First-principles data

Formula & Case & Theory & Remark & Result \\
\hline
MoOCl4 adsorbed on Mo/Si-terminated tetragonal MoSi2(110) & - & rev-vdW-DF2 & this method missed its lab check & adsorption energy (negative values indicate binding) -4.95 eV; formation energy taking Mo(s), HCl(g), H2O(g) and H2(g) as the reference states -5.75 eV \\
clean anatase TiO2(101) with adsorbed SiH2I2 & intact molecule, surface coverage 0.86 nm^-2 & ωB97M-V//r²SCAN+rVV10 & not checked against measurements; at best metastable, as a reacted form is lower in r2SCAN+rVV10 & E_ads (negative for stable adsorption) -0.97 eV \\